First-principles data

Compound & System & Method & Remark & ¹⁷O a$_{iso}$ [MHz] & ¹⁷O hyperfine principal value (smallest in magnitude) [MHz] & ¹⁷O hyperfine principal value (intermediate in magnitude) [MHz] & Principal ¹⁷O HFCC (largest in magnitude) [MHz] \\
\hline
low-density amorphous InGaZnO$_4$ (5.24 g/cm³) & O atom (neighbours Ga at 1.82 Å (which has 4 O), Zn at 1.99 Å (3 O), In at 2.11 Å (5 O); 3.1 Å from the defect) at an O vacancy with one H 2.5 Å away (charge 0; as H on metal; the missing O was bonded to 1 Ga and 2 Zn; the metals nearest to the vacant site are Ga at 1.7 Å, Zn at 1.8 Å, Zn at 2.2 Å, Ga at 3.5 Å and Zn at 3.6 Å) & LAK on r²SCAN geometries & not checked against measurements; a learned potential made the glass; this form is never the stable one in HSE06 & -49.8 & -40.7 & -41.0 & -67.6 \\